Computed values

Compound  Space group  Case  Functional  Remark  Result
Cd3HgS3Se  P3m1  neutral cadmium monovacancy (site 1 of 3), cell size N_atoms = 32  LDA  doubtful  total magnetic moment per cell 0.468 Bohr magnetons; largest atomic spin magnetic moment 0.083 Bohr magnetons
InSn  P4/mmm  -  GGA-PBE  -  D_calc 6.979 g/cc; average distance from each atom to its closest neighbor 3.311 Å; mean separation ⟨d⟩ between indium and its 12 closest neighbors 3.404 Å; mean separation ⟨d⟩ between tin and its 12 closest neighbors 3.404 Å
CuZnO2  P3m1  gallium substitutional on zinc, dopant: Ga, 25%  rSCAN  -  D(E) averaged from about 0.4 eV below to about 0.4 eV above E_F 0.532 states/eV per atom
LaSn4  Cmcm  -  GGA-PBE  -  D(E) averaged from about 0.4 eV below to about 0.4 eV above E_F 0.544 states/eV per atom